Computed values

PBEsol ΔSCF on HSE06 geometries gives a Y atom (bonded to 6 O at 2.17 to 2.45 Å; 0.3 Å into the amorphous SiO2 from the interface) in a stack of amorphous SiO$_2$ capped with amorphous Y$_2$O$_3$ (remark: atoms' shifts narrowly missed their lab check; one small model of the interface; includes this model's interface dipole) a ΔBE(Y 3d) vs. the amorphous Y$_2$O$_3$ interior mean of 0.66 eV, an initial-state contribution to the Y 3d core-level shift relative to the mean line inside the amorphous Y$_2$O$_3$ of 0.28 eV and a final-state screening component of the Y 3d XPS shift from the mean line in the bulk-like region of the amorphous Y$_2$O$_3$ of 0.38 eV.